## rhombohedral In4BP4Sb (R3m, rhombohedral), pressure: 3 GPa
GGA-PBEsol results
remark: doubtful
average DOS within approximately ±0.2 eV of the Fermi level: 0.129 states/eV per atom

## tetragonal Rh3CuAl4 (P4/mmm, tetragonal)
WC results
average DOS within approximately ±0.2 eV of the Fermi level: 0.228 states/eV per atom